Computed values

CoTaTe2 (space group P21/c) by r²SCAN with spin–orbit coupling → orbital moments (spins along [1 0 −0.70], Co) 0.081 μB, orbital moments (spins along [1 0 −0.70], Ta) -0.005 μB
Sc₆MnGa₂ (space group P-62m, hexagonal) by r²SCAN with spin–orbit coupling → orbital moments (spins along c, Mn) 0.012 μB, orbital moments (spins along a, Mn) 0.016 μB